Task: estimate the hybrid DFT (HSE06) result for substitutional N on an O site near the amorphous Al2O3/amorphous InGaZnO4 interface (z = 5.2 Å into a-Al2O3 (z = 0 at interface 2), bonding neighbors: 3 Al) (remark: one site in one model; a metastable level; includes a wider rearrangement of the stack; not converged with the cell's size; an unsure charge correction; this method missed its lab check).
Answer: trap energy ET − EV for the +3/+2 transition, with respect to the a-InGaZnO4 valence band 1.80 eV, trap level (+3/+2) below EC of a-InGaZnO4 0.82 eV, trap energy ET − EV for the +3/+2 transition, with respect to the a-Al2O3 valence band 1.49 eV and trap level (+3/+2) below EC of a-Al2O3 3.95 eV

Task: estimate the TASK result for substitutional C on an O site near the amorphous SiO2/amorphous InGaZnO4 interface (6.4 angstroms inside the InGaZnO4 (amorphous) from interface 2) (remark: one site in one model; the glass itself may hold the carrier; includes a wider rearrangement of the stack; an unsure charge correction; the same calculation in HSE06 missed its lab check).
Answer: trap energy ET − EV for the +4/+2 transition, with respect to the a-InGaZnO4 valence band 2.05 eV

Q: What does TASK give for interstitial oxygen near the interface between amorphous HfO2 and the underlying amorphous InGaZnO4 (within amorphous InGaZnO4 at 5.9 Å from interface 2, bonding changes from 1 In + 1 O + 1 Zn at charge 0 to 1 Ga + 1 In + 1 Zn at charge -2) (remark: one site in one model; a metastable level in HSE06; the glass itself may hold the carrier; its depth differs with its charge; the same calculation in HSE06 missed its lab check)?
A: The trap energy ET − EV for the -1/-2 transition, with respect to the a-InGaZnO4 valence band is 0.51 eV.